First-principles data

## tetragonal Zn12CuHf3 [P4/mmm]
DFT-r2SCAN results
width of hyperbolic range: 0.00 eV
mean interband ε2 from 800 to 2500 nm: 44

## hexagonal CdMg3Ba2 [P63/mmc]
DFT-r2SCAN results
width of hyperbolic range: 0.00 eV
mean interband ε2 from 800 to 2500 nm: 40